According to vdW-DF-C09, a neutral O vacancy (3-fold site) in SrSiV2O8 (P-3) (36-atom supercell) has a net spin moment of the cell of 2 μB and a largest spin moment on one atom of 0.873 μB.
At the HSE12s level, a neutral interstitial Li atom in V2SnO6 (P-31m) (27-atom supercell) shows a net spin moment of the cell of 7 μB and a largest spin moment on one atom of 0.990 μB.
At the SOGGA level, a Bi dopant on a Se site (site 4 of 4) in In3GaTe2Se2 (P3m1) (1 out of 12) (remark: doubtful) shows a net spin moment of the cell of 0.332 μB and a largest spin moment on one atom of 0.046 μB.
At the r2SCAN+D3(BJ) level, Sb substituting for Se in Ba3InSe4Br (Fmmm) (1 in 16) shows a net spin moment of the cell of 1 μB and a largest spin moment on one atom of 0.293 μB.
At the r2SCAN meta-GGA level, a neutral Mg vacancy (site 1 of 3) in Mg5Zn3O8 (F222) (32-atom supercell) (remark: doubtful) shows a net spin moment of the cell of 2 μB.
According to AM05, a Cd dopant on a Sn site in Ruddlesden-Popper barium orthostannate (I4/mmm) (1 out of 5) has a net spin moment of the cell of 2 μB and a largest spin moment on one atom of 0.291 μB.
According to r2SCAN+rVV10, a neutral Y-on-Al antisite (12-fold site) in YMn2Al5 (I4/mmm) (32-atom cell) (remark: doubtful) has a net spin moment of the cell of 25.46 μB.
According to r2SCAN+rVV10, Co substituting for In (next to 1 Ga and 3 S) in InGaSSe (R3m) (25% Co) (remark: doubtful: the moment doesn't fit the electron count, so bands are partly filled on this k-mesh) has a net spin moment of the cell of 1.75 μB and a largest spin moment on one atom of 1.598 μB.
According to GGA-PBEsol, neutral Ir on the Co site in W2Ir3Co3 (P-6m2) (24-atom supercell) (remark: doubtful) has a net spin moment of the cell of 3.103 μB.
At the PBEsol+SOC level, a Gd dopant on a W site in C40 tungsten disilicide (1 out of 9) (remark: doubtful) shows a net spin moment of the cell of 6.99 μB, a largest spin moment on one atom of 6.717 μB and a largest orbital moment on one atom, in size of 0.004 μB.
At the GGA-PBEsol level, a neutral Ir vacancy in RuIr3Co3 (P63/m) (28-atom cell) (remark: doubtful) shows a net spin moment of the cell of 13.5 μB.
According to r2SCAN meta-GGA, a neutral Ba-on-Pr antisite in Ba2PrSbO6 (R-3) (40-atom cell) has a net spin moment of the cell of 5 μB and a largest spin moment on one atom of 1.595 μB.
According to r2SCAN+rVV10, a neutral Pb vacancy in Sr3PbTe4 (Pmmm) (32-atom supercell) (remark: doubtful) has a net spin moment of the cell of 0.358 μB and a largest spin moment on one atom of 0.227 μB.
At the AM05 level, an In dopant on a Sn site in strontium orthostannate (Cmce) (1 out of 4) shows a net spin moment of the cell of 1 μB and a largest spin moment on one atom of 0.151 μB.
At the PBEsol+SOC level, a Te dopant on an I site (next to 1 Ca and 2 Sr) in SrCaI4 (P2/m) (1 out of 16) (remark: doubtful: the moment doesn't fit the electron count, so bands are partly filled on this k-mesh) shows a net spin moment of the cell of 0.724 μB, a largest spin moment on one atom of 0.267 μB and a largest orbital moment on one atom, in size of 0.113 μB.
At the MS-B86bl level, Ir substituting for Ge in Ge2N2O (Cm) (1 in 12) shows a net spin moment of the cell of 1 μB and a largest spin moment on one atom of 0.557 μB.
At the optB88-vdW level, a Pb dopant on a Cu site in copper(I) tetracyanoborate (P-43m) (1 out of 4) shows a net spin moment of the cell of 0.999 μB and a largest spin moment on one atom of 0.232 μB.
According to GGA-PBEsol, a Cr dopant on a Bi site in Bi2Al4O9 (Pbam) (1 out of 4) has a net spin moment of the cell of 3 μB.
At the r2SCAN meta-GGA level, a neutral Cd vacancy in Rb2MgCdF6 (P4/mmm) (40-atom supercell) (remark: doubtful) shows a net spin moment of the cell of 1.997 μB.
At the r2SCAN meta-GGA level, a neutral Ba vacancy in BaCuCrTe3 (P21/m) (24-atom cell) (remark: doubtful: the moment doesn't fit the electron count, so bands are partly filled on this k-mesh) shows a net spin moment of the cell of 10.93 μB and a largest spin moment on one atom of 3.369 μB.
At the r2SCAN+rVV10 level, Au substituting for Sn in 4H-SnS2 (P63mc) (1 in 18) shows a net spin moment of the cell of 1 μB and a largest spin moment on one atom of 0.255 μB.
At the DFT-LDA level, a neutral Cd vacancy in BeCdSe2 (I-42d) (32-atom supercell) (remark: doubtful: the moment doesn't fit the electron count, so bands are partly filled on this k-mesh) shows a net spin moment of the cell of 1.109 μB and a largest spin moment on one atom of 0.115 μB.
According to DFT-LDA, a Co dopant on a Ni site (12-fold site) in LaNi6Cu6 (C2/m) (1 out of 12) (remark: doubtful) has a net spin moment of the cell of 1.304 μB.
According to r2SCAN+D3(BJ), a Zn dopant on a B site in GaAlBN3 (P2_1) (1 out of 6) has a net spin moment of the cell of 0.957 μB and a largest spin moment on one atom of 0.154 μB.